First-principles data

niobium subnitride (P-31m), Mn-on-N substitution (Mn_{N}), the lowest of the inequivalent sites by optB86b-vdW on r2SCAN geometries (remark: not checked against measurements) -> defect formation energy of dissolved Mn, chemical potentials set by bulk Mn and N2 6.38 eV
zirconium disilicide (Cmcm), La-on-Si substitution (La_{Si}), the lowest of the inequivalent sites, rich limits set by the pure elements or spontaneous vacancies, ignoring other compounds by PBEsol on r2SCAN geometries (remark: not checked against measurements) -> dissolution energy of La from bulk La (Zr-rich) 2.45 eV, dissolution energy of La from bulk La (Si-rich) 3.58 eV
CuAl2 (I4/mcm), Cd on Cu's site, rich limits set by the pure elements or spontaneous vacancies, ignoring other compounds by optB86b-vdW on r2SCAN geometries (remark: not checked against measurements) -> dissolution energy of Cd from bulk Cd (Cu-rich) 1.55 eV, dissolution energy of Cd from bulk Cd (Al-rich) 1.07 eV
hafnium(IV) carbide (Fm-3m), Cd-on-C substitution (Cd_{C}), rich limits set by the pure elements or spontaneous vacancies, ignoring other compounds by PBEsol on r2SCAN geometries (remark: not checked against measurements) -> dissolution energy of Cd from bulk Cd (Hf-rich) 4.54 eV, dissolution energy of Cd from bulk Cd (C-rich) 5.75 eV
titanium disilicide (Cmcm), Ga-on-Ti substitution (Ga_{Ti}) by r²SCAN (remark: not checked against measurements) -> solution energy of Ga relative to bulk Ga and bulk Ti 4.96 eV
Ta5N6 (P63/mcm), Sb-on-N substitution (Sb_{N}) by RPBE on r2SCAN geometries (remark: not checked against measurements) -> defect formation energy of dissolved Sb, chemical potentials set by bulk Sb and N2 6.59 eV
NbB2 (P6/mmm), interstitial Rh by optB86b-vdW on r2SCAN geometries (remark: not checked against measurements; it pushes an atom of B off its site) -> Rh defect formation energy (reference: elemental bulk Rh) 5.93 eV
AlOs (Pm-3m), Sb-on-Os substitution (Sb_{Os}), rich limits set by the pure elements or spontaneous vacancies, ignoring other compounds by optB86b-vdW on r2SCAN geometries (remark: not checked against measurements) -> dissolution energy of Sb from bulk Sb (Os-rich) 1.76 eV, dissolution energy of Sb from bulk Sb (Al-rich) 1.02 eV
iridium monosilicide (Pnma), bound S–vacancy pair, with the vacancy on the Ir site,, S next to 4 Si and 1 Ir, including the vacancy's formation, S taken from S2 gas, removed Ir referred to the pure element by r2SCAN+rVV10 on rescaled r2SCAN geometries (remark: not checked against measurements) -> E_sol (no ZPE) 1.71 eV, ZPE-corrected solution energy (ZPE from r2SCAN) 1.75 eV
interstitial Y in amorphous BN with sp²-hybridized bonding, charge +3, Fermi level at mid-gap, mean over cells' lowest sites by r2SCAN+rVV10 on r2SCAN geometries (remark: not checked against measurements; the glass is a bond-switching model; the glass settled further in some cells) -> E_sol vs. bulk Y -0.66 eV, insertion energy relative to an isolated Y atom -5.00 eV
extra Ca atom in borosilicate glass with four B to 15 Si, charge +2, Fermi level at mid-gap, mean over cells' lowest sites by HSE06 on r2SCAN geometries (remark: not checked against measurements; the glass is a bond-switching model) -> insertion energy relative to an isolated Ca atom -3.82 eV
an extra Co atom in amorphous Zn2SiO4, charge 0, mean over cells' lowest sites by r²SCAN (remark: not checked against measurements; a learned potential made the glass; charge or spin leaves the guest in some cells) -> E_sol vs. bulk Co 1.15 eV, insertion energy relative to an isolated Co atom -3.48 eV
an extra Rh atom in densified amorphous SiO2, charge +2, Fermi level at mid-gap, mean over cells' lowest sites by PBEsol on r2SCAN geometries (remark: not checked against measurements; the glass is a bond-switching model) -> E_sol vs. bulk Rh 6.14 eV, insertion energy relative to an isolated Rh atom -0.54 eV
Zn interstitial in a-SrTiO3, charge +2, Fermi level at mid-gap, mean over cells' lowest sites by r²SCAN (remark: not checked against measurements; a learned potential made the glass) -> E_sol vs. bulk Zn -0.92 eV, insertion energy relative to an isolated Zn atom -2.40 eV
niobium disilicide (P6222), bound B–vacancy pair, with the vacancy on the Si site,, B next to 7 Si and 5 Nb, including the vacancy's formation, B taken from B2H6 with release of H2, removed Si referred to the pure element by r2SCAN+rVV10 on rescaled r2SCAN geometries (remark: not checked against measurements) -> E_sol (no ZPE) 1.71 eV, ZPE-corrected solution energy (ZPE from r2SCAN) 1.32 eV
columbium carbide (Fm-3m), Sn in an interstitial position (Sn_{i}) by r²SCAN (remark: not checked against measurements; it pushes an atom of C off its site) -> Sn defect formation energy (reference: elemental bulk Sn) 11.35 eV
Ta2N (P-31m), P trapped at a vacancy of Ta, P next to 5 Ta and 1 N, host N displaced off the lattice sites, including the vacancy's formation, P taken from PH3 with release of H2, removed Ta referred to the pure element by r²SCAN (remark: not checked against measurements) -> E_sol (no ZPE) 2.41 eV, ZPE-corrected solution energy 2.24 eV
Nb4N3 (I4/mmm), Na in an interstitial position (Na_{i}) by PBEsol on r2SCAN geometries (remark: not checked against measurements) -> Na defect formation energy (reference: elemental bulk Na) 7.49 eV
tantalum disilicide (P6222), Ga-on-Ta substitution (Ga_{Ta}) by RPBE on r2SCAN geometries (remark: not checked against measurements) -> solution energy of Ga relative to bulk Ga and bulk Ta 4.06 eV
GeSe (amorphous), one H2O molecule, at one cell's lowest site, centred 2.92 Å from the nearest atom of the undisturbed glass, closest contact H to Se 2.56 Å by r2SCAN+rVV10 (remark: not checked against measurements; a learned potential made the glass) -> E(host + dissolved gas) − E(host) − E(free gas) -0.54 eV, zero-point energy correction to the solution energy 0.06 eV
zirconium (P63/mmc), Mg at a substitutional site (Mg_{Zr}) by PBEsol on r2SCAN geometries (remark: not checked against measurements) -> Mg defect formation energy (reference: elemental bulk Mg) 0.12 eV
RhAl (Pm-3m), Bi on Al's site by r²SCAN (remark: not checked against measurements) -> solution energy of Bi relative to bulk Bi and bulk Al 5.25 eV
TiN (Fm-3m), Re on Ti's site by RPBE on r2SCAN geometries (remark: not checked against measurements) -> solution energy of Re relative to bulk Re and bulk Ti 4.52 eV
ditantalum carbide (P-3m1), In-on-C substitution (In_{C}) by r²SCAN (remark: not checked against measurements) -> heat of solution of indium (references: bulk In, diamond-phase carbon) 9.97 eV
amorphous GeSe2, one Xe atom, at one cell's lowest site, centred 1.84 Å from the nearest atom of the undisturbed glass, closest contact Xe to Se 3.60 Å by r2SCAN+rVV10 (remark: not checked against measurements; a learned potential made the glass; counted from a lower form of the glass) -> E(host + dissolved gas) − E(host) − E(free gas) -0.15 eV, zero-point energy correction to the solution energy 0.01 eV
an extra Ir atom in silicon-rich hydrogenated amorphous silicon nitride (SiN:H) with 13% H, charge +3, Fermi level at mid-gap, mean over cells' lowest sites by DD-PBE0 on r2SCAN geometries (remark: not checked against measurements; the glass is a bond-switching model) -> insertion energy relative to an isolated Ir atom -3.13 eV
Ti2CN (I41/amd), Ga-on-N substitution (Ga_{N}), an ordered alloy by PBEsol on r2SCAN geometries (remark: not checked against measurements) -> defect formation energy of dissolved Ga, chemical potentials set by bulk Ga and N2 6.55 eV
Ni interstitial in a-Y2O3, charge +3, Fermi level at mid-gap, mean over cells' lowest sites by r2SCAN+rVV10 on r2SCAN geometries (remark: not checked against measurements; a learned potential made the glass; the glass settled further in some cells) -> E_sol vs. bulk Ni 2.88 eV, insertion energy relative to an isolated Ni atom -1.96 eV
La interstitial in a-CaMgSi2O6, charge +2, Fermi level at mid-gap, mean over cells' lowest sites by r2SCAN+rVV10 on r2SCAN geometries (remark: not checked against measurements; a learned potential made the glass; charge or spin leaves the guest in some cells) -> E_sol vs. bulk La -3.22 eV, insertion energy relative to an isolated La atom -7.43 eV
Ti2AlC (P63/mmc), P trapped at a vacancy of Al, P next to 6 Ti and 6 Al, including the vacancy's formation, P taken from P2 gas, removed Al referred to the pure element by r²SCAN (remark: not checked against measurements) -> E_sol (no ZPE) -1.70 eV, ZPE-corrected solution energy -1.69 eV
an extra Sc atom in hydrogenated amorphous silicon carbide (SiC:H) with 42% H, charge +1, Fermi level at mid-gap, mean over cells' lowest sites by PBEsol on r2SCAN geometries (remark: not checked against measurements; the glass is a bond-switching model; the glass settled further in some cells) -> E_sol vs. bulk Sc 0.53 eV, insertion energy relative to an isolated Sc atom -4.00 eV
hafnium diboride (P6/mmm), Be in an interstitial position (Be_{i}) by RPBE on r2SCAN geometries (remark: not checked against measurements; may not be converged with the cell's size; it pushes an atom of B off its site) -> Be defect formation energy (reference: elemental bulk Be) 6.05 eV